| Crystal | Symmetry | Case | Method | Remark | Result |
|---|---|---|---|---|---|
| Sc₂FeC₂ | C2/m | (010) facet, 9.2-Å-thick slab | PBEsol | - | near-Fermi-level density of states (DOS, window half-width ≈ 0.2 eV) 0.606 states/eV per atom; DOS spin polarization near E_F 19.17 %; maximum spin magnetic moment on a single atom 0.597 μ_B |
| MgV2Cl6 | C2/m | sheet, 2 layers | rVV10 | not the ground state; doubtful | effective mass of electrons 1.11 m0 |
| Mg4RhCu3 | P4/mmm | neutral Cu vacancy (site 1 of 3), 32-atom cell, from the pure elements | PBEsol | - | formation enthalpy 0.40 eV |
| MgCd2S3 | Cmc21 | (010) surface, 7.1 Å film | WC | - | CBM depth below vacuum 3.78 eV |
| Sc₂FePt | Fm3̄m | substitutional nickel impurity at the iron site, substituted fraction x = 1/8 | PBEsol | - | ΔE_sub -0.72 eV |
| Sc8P2As2Bi3Sb | C2/m | - | r²SCAN | - | mass per unit volume 5.932 g cm⁻³; average nearest-neighbour interatomic distance 2.779 angstrom; a 13.96 angstrom; lattice parameter b 7.993 angstrom; lattice constant c 8.119 angstrom; conventional unit-cell parameter β 125.3 deg |
| BaSrCa₂Sb₂O | I4mm | (100) facet, 4.8-Å-thick slab | PBEsol | - | ionisation energy 2.45 eV |
| PtS | P42/m | Ta substituting for Pt (site 1 of 3), 1 in 16 | PBEsol | - | ΔE_sub 0.61 eV |
| MoIr₂Co | I4/mmm | neutral iridium antisite on the molybdenum site, pure-element reservoirs, 32-atom supercell | r²SCAN | - | formation enthalpy 1.03 eV |
| KAg₃Cl₂F₄ | Cmmm | - | PBEsol | - | formation enthalpy -1.14 eV/atom |
| Ti₄CuBi₂ | I4/mcm | (100) facet, 10.5-Å-thick slab | r²SCAN | - | near-Fermi-level density of states (DOS, window half-width ≈ 0.2 eV) 1.204 states/eV per atom |
| K₃WS₄ | I4̄3m | (001) facet, 11.4-Å-thick slab | PBEsol | - | surface energy σ 0.23 J m-2 |
| AuCu₄Mg₂Zn₂ | Imm2 | - | optB88-vdW | doubtful: it includes the strain energy of another functional's geometry | formation enthalpy -0.15 eV/atom |
| AuAg₂S₂ | I4/mmm | (101) facet, 10.8-Å-thick slab | PBEsol | - | near-Fermi-level density of states (DOS, window half-width ≈ 0.2 eV) 0.260 states/eV per atom |
| Mg₂CdZnO₄ | P4̄m2 | substitutional gallium impurity at the zinc site, substituted fraction x = 1/8 | r2SCAN+D3(BJ) | - | ΔE_sub -0.56 eV |
| Ca₃Zn₂As₄ | C2/m | (010) facet, 8.2-Å-thick slab | r2SCAN+SOC | doubtful: it includes the strain energy of another functional's geometry | surface energy σ 0.89 J m-2 |
| HfTiMo₂N₄ | C2/m | - | r²SCAN | - | near-Fermi-level density of states (DOS, window half-width ≈ 0.4 eV) 0.395 states/eV per atom |
| HfAgZn | P6̄2m | neutral silver vacancy (next to 2 Ag, 6 Hf and 3 Zn), 27-atom supercell | HSE06 | - | near-Fermi-level density of states (DOS, window half-width ≈ 0.4 eV) 0.553 states/eV per atom |
| CaZrP2 | R3m | (11-20) surface, 3.8 Å film | HSE06 | - | ionisation energy 4.81 eV |
| alpha′-Ga₂S₃ | Cc | substitutional arsenic impurity at the sulfur site (site 1 of 3), substituted fraction x = 1/24 | optB88-vdW | doubtful: it includes the strain energy of another functional's geometry | ΔE_sub 2.24 eV |
| CaRhCoP2 | I-4m2 | (100) surface, 7.8 Å film | r²SCAN | - | computed band gap E_g 0.00 eV |
| VRu₄Ge₃ | I4/mmm | (100) facet, 10.6-Å-thick slab | r²SCAN | - | maximum spin magnetic moment on a single atom 0.000 μ_B |
| Pd₂Pt₂SiGe | Imma | - | SOGGA | - | near-Fermi-level density of states (DOS, window half-width ≈ 0.4 eV) 0.207 states/eV per atom; energy relative to the composition-weighted average of PdPtGe and PdPtSi in their P4/nmm forms 4.103 meV per atom |
| Ag₇Al | Pmmm | substitutional zinc impurity at the silver site (site 3 of 4), substituted fraction x = 1/28 | r²SCAN | doubtful | ΔE_sub -0.01 eV |